Calculated properties

DFT-PBEsol predicts that B3N2P (space group P3m1, No. 156) has a theoretical bandgap energy of 0.0 eV. PET-OMAD-S (machine-learned potential) gives Zr2CN (space group R-3m, No. 166) a formation energy of -1.5 eV per atom.